With vdW-DF, we obtain for CdZrSi2O7 (C2) (remark: doubtful: it includes the strain energy of another functional's geometry) an E_f of -2.74 eV per atom.
Calculations on HfCo8 (I4/mmm) with GGA-PBEsol yield a total magnetic moment per atom of 1.21 μB/atom.
Calculations on MnCo3Ga2 (P-3m1) (at 1.5 GPa) with optB88-vdW yield an electronic DOS in a window of about ±0.4 eV centered on the Fermi energy of 0.636 states/eV per atom, a spin polarisation near the Fermi level of 39.02 % and a maximum spin magnetic moment on a single atom of 2.851 μB.
With HSE06 hybrid DFT, we obtain for CsRbOsO4 (I-4) (I-4-type order, 100% pairs of dissimilar atoms) a length of lattice vector a of 6.751 Å, a c-axis length of 8.553 Å, a density of 4.026 g/cm³ and a mean distance to the closest neighbouring atom of 2.109 Å.
With rev-vdW-DF2, we obtain for N (R-3c) (at 2 GPa) (remark: doubtful: the pseudopotential, basis or grid may have caused an error) a volume per atom of 15.9 A^3/atom.
Calculations on In2Au2Sn3 (I4/mmm) with PET-OMat-S (machine-learned potential) yield a Hill shear modulus of 5.08 GPa, a Hill Young's modulus E_H of 14.74 GPa, a Poisson's ratio (Voigt–Reuss–Hill average) of 0.450, a longitudinal sound speed in the polycrystalline material of 2.442 km s⁻¹, a transverse sound velocity v_t of the polycrystalline aggregate of 0.735 km s⁻¹ and an elastic Debye temperature θ_D of 85.60 K.
Calculations on CoPtPd2 (Pmmm) with r2SCAN meta-GGA yield a total magnetic moment per atom of 0.77 μB/atom.
With HSE06 hybrid DFT, we obtain for LaAsSb (P4/nmm) (remark: doubtful: it includes the strain energy of another functional's geometry) an E_f of -1.00 eV per atom.
Calculations on NaRuO3 (R-3c) with r2SCAN meta-GGA (remark: not the ground state) yield an E_f of -1.38 eV per atom.
With HSE06+D3, we obtain for YSeCl (Pmmn) (on the lattice of YSCl) a computed smallest valence-to-conduction band gap at the same k-point of 3.043 eV.
With GGA-PBEsol, we obtain for NbSn (I4/mmm) (+0.8% [001] uniaxial strain) a computed VBM–CBM gap of 0.00 eV.
With PET-OMat-S (machine-learned potential), we obtain for Ca2Zn4AlGa3 (C222) a Hill shear modulus of 21.10 GPa, a Hill Young's modulus E_H of 56.02 GPa, a Poisson's ratio (Voigt–Reuss–Hill average) of 0.327, a longitudinal sound speed in the polycrystalline material of 4.090 km s⁻¹, a transverse sound velocity v_t of the polycrystalline aggregate of 2.072 km s⁻¹ and an elastic Debye temperature θ_D of 256.8 K.
With PET-OMAD-S (machine-learned potential), we obtain for Sc3Sb2Se (Immm) a B_0 of 78 GPa.
With SevenNet-l3i5 (machine-learned potential), we obtain for V2C (P-3m1) a Hill shear modulus of 75.39 GPa, a Hill Young's modulus E_H of 201.8 GPa, a stiffness matrix element C11 of 317.5 GPa, a stiffness matrix element C12 of 127.0 GPa, a stiffness matrix element C13 of 157.1 GPa and a stiffness matrix element C33 of 365.4 GPa.
With WC, we obtain for K5AgO2Po (P4/mmm) a stiffness matrix element C13 of 16.72 GPa, a stiffness matrix element C33 of 52.68 GPa, a stiffness matrix element C44 of 8.08 GPa, a Poisson's ratio (Voigt–Reuss–Hill average) of 0.304, a longitudinal sound speed in the polycrystalline material of 3.481 km s⁻¹ and a transverse sound velocity v_t of the polycrystalline aggregate of 1.849 km s⁻¹.
With r2SCAN meta-GGA, we obtain for Sr3Fe2O4Cl2 (I4/mmm) a volume per atom of 16.1 A^3/atom.